Pr2Zn2I (P-6m2) was studied in r²SCAN (remark: 4f moments left out), where its largest local moment equals 0.15 μ_B, its saturation magnetisation μ_0M_s equals 0.00 T, its absolute spin polarisation at the Fermi level equals 0.00 % and its energy advantage of parallel spin alignment over the best alternative arrangement equals -9 meV per magnetic atom.
Within HSE06, monoclinic V8CrIn7O32 (C2/m, No. 12) (remark: the magnetic order is undecided) is found to have a largest local moment of 2.45 μ_B and a saturation magnetisation μ_0M_s of 0.05 T.
Within r²SCAN+U, triclinic Cr7P6O24 (P-1, No. 2) is found to have a largest local moment of 3.13 μ_B, a saturation magnetisation μ_0M_s of 0.00 T and an energy advantage of parallel spin alignment over the best alternative arrangement of -18 meV per magnetic atom.
Fe2Mo Laves phase was studied in r²SCAN, where its largest local moment equals 2.72 μ_B, its saturation magnetisation μ_0M_s equals 1.60 T, its absolute spin polarisation at the Fermi level equals 0.00 % and its energy advantage of parallel spin alignment over the best alternative arrangement equals 23 meV per magnetic atom.
Within r²SCAN+rVV10, orthorhombic Ga3Co2Lu3 (Cmcm, No. 63) is found to have a largest local moment of 1.26 μ_B, a saturation magnetisation μ_0M_s of 0.00 T, an absolute spin polarisation at the Fermi level of 0.00 % and an energy advantage of parallel spin alignment over the best alternative arrangement of -30 meV per magnetic atom.
monoclinic Mn3Cu3O8 (C2/m, No. 12) was studied in r²SCAN (remark: the magnetic order is undecided), where its largest local moment equals 2.72 μ_B, its saturation magnetisation μ_0M_s equals 0.66 T and its absolute spin polarisation at the Fermi level equals 100 %.
trigonal VCa2O3 (P-3m1, No. 164) was studied in r²SCAN+rVV10, where its largest local moment equals 2.14 μ_B, its saturation magnetisation μ_0M_s equals 0.00 T and its energy advantage of parallel spin alignment over the best alternative arrangement equals -144 meV per magnetic atom.
MnSn2O6 (P42/mnm) was studied in r²SCAN, where its largest local moment equals 2.55 μ_B, its saturation magnetisation μ_0M_s equals 0.35 T and its energy advantage of parallel spin alignment over the best alternative arrangement equals 3 meV per magnetic atom.